Simulation summary

When hexagonal lutetium niobium boride (LuNbB₄) (space group #191) is calculated with r²SCAN, the 2p orbital population per B atom (occupied states) is 2.4 and the centre of gravity of the occupied B 2p states with respect to the Fermi energy is -5.01 eV.